Calculated properties

At the PBE0-D3(BJ)/SMD//B3LYP-D4 with 12 explicit outer waters level, H⁺ release from [In(C2HO4)(H2O)5]²⁺ yielding [In(C2O4)(H2O)4]⁺ + H2O in water (ligand, in any protonation state: oxalate) (remark: the same calculation in ωB97M-V/SMD missed its lab check; the method's mean absolute error on like measurements is 2.2 log units) shows a pKa value at 25 °C of -6.2.
According to PBE0-D3(BJ)/SMD//B3LYP-D4 with 12 explicit outer waters, the loss of H⁺ from [Mg(C4H5O6)(H2O)5]⁺ to give [Mg(C4H4O6)(H2O)5] in water (ligand, in any protonation state: L-tartrate) (remark: the same calculation in ωB97M-V/SMD missed its lab check; the method's mean absolute error on like measurements is 2.2 log units) has a pKa value at 25 °C of -1.7.
According to LC-ωPBE-D3(BJ)/SMD//B3LYP-D4 with no outer waters and a literature proton hydration energy, the acid dissociation [Pb(C2H7NO)(H2O)4]²⁺ ⇌ [Pb(C2H7NO)(OH)]⁺ + 3 H2O + H⁺ in water (ligand, in any protonation state: ethanolamine) (remark: the same calculation in ωB97M-V/SMD missed its lab check; the method's mean absolute error on like measurements is 4.1 log units) has a pKa value at 25 °C of 5.6.
According to LC-ωPBE-D3(BJ)/SMD//B3LYP-D4 with no outer waters and a literature proton hydration energy, the dissociation of aqueous [Ce(HO2)2(H2O)5]²⁺ into [Ce(HO2)(O2)(H2O)5]⁺ and H⁺ (ligand, in any protonation state: peroxide) (remark: the same calculation in ωB97M-V/SMD missed its lab check; the method's mean absolute error on like measurements is 4.1 log units) has a pKa value at 25 °C of -1.3.
At the r2SCAN-D4/SMD//B3LYP-D4 with 12 explicit outer waters level, the acid ionization [La(C2H5O7P2)(H2O)5](aq) ⇌ H⁺(aq) + [La(C2H4O7P2)(H2O)5]⁻(aq) (ligand, in any protonation state: 1-hydroxyethane-1,1-diphosphonate) (remark: the same calculation in ωB97M-V/SMD missed its lab check; the method's mean absolute error on like measurements is 2.6 log units) shows a pKa value at 25 °C of 3.5.
According to ωB97M-V/SMD//B3LYP-D4 with no outer waters and a literature proton hydration energy, the loss of H⁺ from [Sn(C2H4NO2)(H2O)2]⁺ to give [Sn(C2H4NO2)(OH)(H2O)] in water (ligand, in any protonation state: glycinate) (remark: this method missed its lab check; the method's mean absolute error on like measurements is 4.1 log units) has a pKa value at 25 °C of 0.9 and a standard molar Gibbs energy of reaction at 25 °C of 5.3 kJ/mol.
At the PBE0-D3(BJ)/SMD//B3LYP-D4 with 12 explicit outer waters level, the dissociation of aqueous [Cd(C2H8N2)(H2O)4]²⁺ into [Cd(C2H8N2)(OH)(H2O)3]⁺ and H⁺ (ligand, in any protonation state: ethylenediamine) (remark: the same calculation in ωB97M-V/SMD missed its lab check; the method's mean absolute error on like measurements is 2.2 log units) shows a pKa value at 25 °C of 7.1.
According to PBE0-D3(BJ)/SMD//B3LYP-D4 with 12 explicit outer waters, the aqueous equilibrium [Au(C2H3O2)(H2O)] ⇌ [Au(C2H3O2)(OH)]⁻ + H⁺ (ligand, in any protonation state: acetate) (remark: the same calculation in ωB97M-V/SMD missed its lab check; the method's mean absolute error on like measurements is 2.2 log units) has a pKa value at 25 °C of 5.5.
According to r2SCAN-D4/SMD//B3LYP-D4 with 12 explicit outer waters, the formation of [Co(C10H12N2O8)(H2O)]²⁻(aq) and H⁺(aq) from [Co(C10H13N2O8)(H2O)]⁻(aq) (ligand, in any protonation state: ethylenediaminetetraacetate) (remark: the same calculation in ωB97M-V/SMD missed its lab check; the method's mean absolute error on like measurements is 2.6 log units) has a pKa value at 25 °C of -0.8.
According to ωB97M-V/SMD//B3LYP-D4 with 12 explicit outer waters plus a DLPNO-CCSD(T) correction found without them, the aqueous equilibrium [Y(SO4)(H2O)7]⁺ ⇌ [Y(SO4)(OH)(H2O)6] + H⁺ (ligand, in any protonation state: sulfate) (remark: the same calculation in ωB97M-V/SMD missed its lab check; the method's mean absolute error on like measurements is 1.9 log units) has a pKa value at 25 °C of 6.3.
At the PBE0-D3(BJ)/SMD//B3LYP-D4 with 12 explicit outer waters level, the loss of H⁺ from [Au(C2H3N3)(H2O)]⁺ to give [Au(C2H3N3)(OH)] in water (ligand, in any protonation state: 1,2,4-triazole) (remark: the same calculation in ωB97M-V/SMD missed its lab check; the method's mean absolute error on like measurements is 2.2 log units) shows a pKa value at 25 °C of 3.7.
At the r2SCAN-D4/SMD//B3LYP-D4 with no outer waters and a literature proton hydration energy level, the acid ionization [Sn(C2H3O2)(OH)3(H2O)2](aq) ⇌ H⁺(aq) + [Sn(C2H3O2)(OH)4(H2O)]⁻(aq) (ligand, in any protonation state: acetate) (remark: the same calculation in ωB97M-V/SMD missed its lab check; the method's mean absolute error on like measurements is 4.0 log units) shows a pKa value at 25 °C of 3.6.
According to PBE0-D3(BJ)/SMD//B3LYP-D4 with 12 explicit outer waters, the aqueous equilibrium [Au(C2H4NO2)(H2O)] ⇌ [Au(C2H4NO2)(OH)]⁻ + H⁺ (ligand, in any protonation state: glycinate) (remark: the same calculation in ωB97M-V/SMD missed its lab check; the method's mean absolute error on like measurements is 2.2 log units) has a pKa value at 25 °C of 4.6.
According to r2SCAN-D4/SMD//B3LYP-D4 with 12 explicit outer waters, the aqueous equilibrium [Ce(C6H4O2)2(H2O)4]⁻ ⇌ [Ce(C6H4O2)2(OH)(H2O)]²⁻ + 2 H2O + H⁺ (ligand, in any protonation state: catecholate) (remark: the same calculation in ωB97M-V/SMD missed its lab check; the method's mean absolute error on like measurements is 2.6 log units; Ce's f orbital was held fixed, which can move it by several kJ/mol) has a pKa value at 25 °C of 11.1.
According to PBE0-D3(BJ)/SMD//B3LYP-D4 with 12 explicit outer waters, the aqueous equilibrium [WO(H2PO4)2(OH)2(H2O)] ⇌ [WO2(H2PO4)2(OH)(H2O)]⁻ + H⁺ (ligand, in any protonation state: phosphate) (remark: the same calculation in ωB97M-V/SMD missed its lab check; the method's mean absolute error on like measurements is 2.2 log units) has a pKa value at 25 °C of 1.3.
According to ωB97M-V/C-PCM//B3LYP-D4 with no outer waters and a literature proton hydration energy, the loss of H⁺ from [Au(C2H9N2)(OH)]⁺ to give [Au(C2H8N2)(OH)] in water (ligand, in any protonation state: ethylenediamine) (remark: the same calculation in ωB97M-V/SMD missed its lab check) has a pKa value at 25 °C of 3.4.
At the r2SCAN-D4/SMD//B3LYP-D4 with 12 explicit outer waters level, the aqueous equilibrium [Ba(OH)(H2O)7]⁺ ⇌ [Ba(OH)2(H2O)6] + H⁺ (remark: the same calculation in ωB97M-V/SMD missed its lab check; the method's mean absolute error on like measurements is 2.6 log units) shows a pKa value at 25 °C of 13.0.
At the ωB97M-V/C-PCM//B3LYP-D4 with no outer waters and a literature proton hydration energy level, the loss of H⁺ from [Cr(C6H4O2)(H2O)4]⁺ to give [Cr(C6H4O2)(OH)(H2O)3] in water (ligand, in any protonation state: catecholate) (remark: the same calculation in ωB97M-V/SMD missed its lab check) shows a pKa value at 25 °C of 1.9.
According to ωB97M-V/SMD//B3LYP-D4 with 12 explicit outer waters plus a DLPNO-CCSD(T) correction found without them, the aqueous equilibrium [TeF(OH)3(H2O)] ⇌ [TeOF(OH)2]⁻ + H2O + H⁺ (remark: the same calculation in ωB97M-V/SMD missed its lab check; the method's mean absolute error on like measurements is 1.9 log units; a species may have a lower form) has a pKa value at 25 °C of 2.2.
At the LC-ωPBE-D3(BJ)/SMD//B3LYP-D4 with no outer waters and a literature proton hydration energy level, the dissociation of aqueous [Cr(C4H5O6)(H2O)4]²⁺ into [Cr(C4H4O6)(H2O)4]⁺ and H⁺ (ligand, in any protonation state: L-tartrate) (remark: the same calculation in ωB97M-V/SMD missed its lab check; the method's mean absolute error on like measurements is 4.1 log units) shows a pKa value at 25 °C of -6.2.
At the ωB97M-V/SMD//B3LYP-D4 with 12 explicit outer waters level, the aqueous equilibrium [Ru(C3H4N2)2(H2O)4]³⁺ ⇌ [Ru(C3H4N2)2(OH)(H2O)3]²⁺ + H⁺ (ligand, in any protonation state: imidazole) (remark: this method missed its lab check; the method's mean absolute error on like measurements is 1.6 log units) shows a pKa value at 25 °C of 0.9 and a standard molar Gibbs energy of reaction at 25 °C of 5.1 kJ/mol.
According to PBE0-D3(BJ)/SMD//B3LYP-D4 with no outer waters and a literature proton hydration energy, the dissociation of aqueous [Cr(C5H7O2)(H2O)4]²⁺ into [Cr(C5H7O2)(OH)(H2O)3]⁺ and H⁺ (ligand, in any protonation state: acetylacetonate) (remark: the same calculation in ωB97M-V/SMD missed its lab check; the method's mean absolute error on like measurements is 4.1 log units) has a pKa value at 25 °C of 1.9.
According to LC-ωPBE-D3(BJ)/SMD//B3LYP-D4 with no outer waters and a literature proton hydration energy, the acid ionization [Sn(C2O4)(OH)2(H2O)2](aq) ⇌ H⁺(aq) + [Sn(C2O4)(OH)3(H2O)]⁻(aq) (ligand, in any protonation state: oxalate) (remark: the same calculation in ωB97M-V/SMD missed its lab check; the method's mean absolute error on like measurements is 4.1 log units) has a pKa value at 25 °C of 0.7.
According to LC-ωPBE-D3(BJ)/SMD//B3LYP-D4 with no outer waters and a literature proton hydration energy, the aqueous equilibrium [Sr(C2H6O7P2)(H2O)5] + 2 H2O ⇌ [Sr(C2H5O7P2)(H2O)7]⁻ + H⁺ (ligand, in any protonation state: 1-hydroxyethane-1,1-diphosphonate) (remark: the same calculation in ωB97M-V/SMD missed its lab check; the method's mean absolute error on like measurements is 4.1 log units) has a pKa value at 25 °C of 13.6.
According to LC-ωPBE-D3(BJ)/SMD//B3LYP-D4 with no outer waters and a literature proton hydration energy, the formation of [TeO2(H3SiO4)(OH)3]²⁻(aq) and H⁺(aq) from [TeO(H3SiO4)(OH)4]⁻(aq) (ligand, in any protonation state: silicate) (remark: the same calculation in ωB97M-V/SMD missed its lab check; the method's mean absolute error on like measurements is 4.1 log units) has a pKa value at 25 °C of 16.5.
At the PBE0-D3(BJ)/SMD//B3LYP-D4 with no outer waters and a literature proton hydration energy level, the aqueous deprotonation with ligand loss [La(C2O4)(H2O)7]⁺ → [La(C2O4)(OH)(H2O)5] + H2O + H⁺ (ligand, in any protonation state: oxalate) (remark: the same calculation in ωB97M-V/SMD missed its lab check; the method's mean absolute error on like measurements is 4.1 log units) shows a pKa value at 25 °C of 14.1.
According to r2SCAN-D4/SMD//B3LYP-D4 with 12 explicit outer waters, the acid ionization of [Ru(C2H8N2)2(H2O)2]³⁺ in water to H⁺ and the conjugate base [Ru(C2H8N2)2(OH)(H2O)]²⁺ (ligand, in any protonation state: ethylenediamine) (remark: the same calculation in ωB97M-V/SMD missed its lab check; the method's mean absolute error on like measurements is 2.6 log units) has a pKa value at 25 °C of -0.6.
At the PBE0-D3(BJ)/SMD//B3LYP-D4 with 12 explicit outer waters level, the formation of [Mn(C2H4O7P2)(H2O)4]²⁻(aq) and H⁺(aq) from [Mn(C2H5O7P2)(H2O)4]⁻(aq) (ligand, in any protonation state: 1-hydroxyethane-1,1-diphosphonate) (remark: the same calculation in ωB97M-V/SMD missed its lab check; the method's mean absolute error on like measurements is 2.2 log units) shows a pKa value at 25 °C of 3.7.
According to ωB97M-V/C-PCM//B3LYP-D4 with no outer waters and a literature proton hydration energy, the aqueous equilibrium [Au(C6H5N3)(H2O)3]³⁺ ⇌ [Au(C6H5N3)(OH)(H2O)2]²⁺ + H⁺ (ligand, in any protonation state: benzotriazole) (remark: the same calculation in ωB97M-V/SMD missed its lab check) has a pKa value at 25 °C of -31.0.
According to ωB97M-V/C-PCM//B3LYP-D4 with no outer waters and a literature proton hydration energy, the aqueous-phase reaction Ca(C2O4)(H2O)6 + H2O → Ca(C2O4)(OH)(H2O)6⁻ + H⁺ (ligand, in any protonation state: oxalate) (remark: the same calculation in ωB97M-V/SMD missed its lab check) has a pKa value at 25 °C of 17.2.
At the PBE0-D3(BJ)/SMD//B3LYP-D4 with no outer waters and a literature proton hydration energy level, the loss of H⁺ from [Cd(H3SiO4)(H2O)5]⁺ to give [Cd(H3SiO4)(OH)(H2O)4] in water (ligand, in any protonation state: silicate) (remark: the same calculation in ωB97M-V/SMD missed its lab check; the method's mean absolute error on like measurements is 4.1 log units) shows a pKa value at 25 °C of 12.4.
According to r2SCAN-D4/SMD//B3LYP-D4 with no outer waters and a literature proton hydration energy, the aqueous deprotonation with ligand loss [Sn(C2HO4)(H2O)3]⁺ → [Sn(C2O4)(H2O)2] + H2O + H⁺ (ligand, in any protonation state: oxalate) (remark: the same calculation in ωB97M-V/SMD missed its lab check; the method's mean absolute error on like measurements is 4.0 log units) has a pKa value at 25 °C of -5.0.